Calculated properties

* FrGdHgSe₃ [Cmcm]: r2SCAN+rVV10 number of 5d electrons per gadolinium atom in filled states 1.8, number of 4f electrons per gadolinium atom in filled states 7.1, centre of gravity of the occupied Gd 4f states with respect to the top of the valence band -4.58 eV, number of 5d electrons per mercury atom in filled states 9.9, centre of gravity of the occupied Hg 5d states with respect to the top of the valence band -6.62 eV, number of 4p electrons per selenium atom in filled states 4.8
* AlGaMg [F-43m]: r²SCAN number of 4s electrons per gallium atom in filled states 1.2, band center ε_4s − EF of occupied Ga states -7.38 eV, number of 4p electrons per gallium atom in filled states 3.1, band center ε_4p − EF of occupied Ga states -3.16 eV, number of 3p electrons per aluminum atom in filled states 2.2, band center ε_3p − EF of occupied Al states -3.69 eV